Computed values

With r2SCAN+U, we obtain for FeTlK2F6 (space group P21/c) an average Bader charge of K of 0.90 e, an average Bader charge of Tl of 0.88 e, an average Bader charge of Fe of 2.13 e and an average Bader charge of F of -0.80 e.
With r2SCAN, we obtain for RbBe2B3O7 (space group Pmn21) a formation energy per atom of -2.7 eV atom⁻¹.